BeB$_2$O$_4$ [P2$_1$/m, monoclinic] by PBE -> formation energy -2.46 eV atom⁻¹
Hf(SeO3)2 [C2/m] by r2SCAN+rVV10 -> formation energy -1.82 eV atom⁻¹
K2AuP [Cmcm] by PBE -> formation energy -0.51 eV atom⁻¹
CoTeO4 [P21/c] by r2SCAN+U -> formation energy -1.26 eV atom⁻¹
Zn2GaPN4 [Pc] by r2SCANh -> formation energy -0.64 eV atom⁻¹
Mn2O(PO4) [C2/c] by r2SCAN+U -> formation energy -2.30 eV atom⁻¹
BaAuBO$_3$ [C2/m, monoclinic] by r²SCAN -> formation energy -2.20 eV atom⁻¹
Hf-Mo-Re compound Hf$_2$MoRe$_3$ [Ama2, orthorhombic] by r²SCAN -> formation energy -0.38 eV atom⁻¹
Mg3Pd [P63/mmc] by r²SCAN -> formation energy -0.39 eV atom⁻¹
thallium cadmium tin selenide Tl$_2$CdSnSe$_4$ [I$\bar{4}$2m, tetragonal] by r2SCAN+rVV10 -> formation energy -0.56 eV atom⁻¹
titanium tantalum beryllium boride TiTa$_3$BeB [Aem2, orthorhombic] by r²SCAN -> formation energy -0.37 eV atom⁻¹
NaPF6 [Ia-3] by r2SCAN0 -> formation energy -3.05 eV atom⁻¹